Calculated properties

* gas-phase reaction Sn(OEt)2 → SnH(OEt) + MeCHO: transition-state theory on ωB97M(2)//PBE0-D3(BJ) (remark: not checked against measurements; the saddle lies below the separated products) log10 of the high-pressure rate constant in s⁻¹ (200 °C) -1.4, log10 of the high-pressure rate constant in s⁻¹ (300 °C) 1.2, log10 of the high-pressure rate constant in s⁻¹ (400 °C) 3.0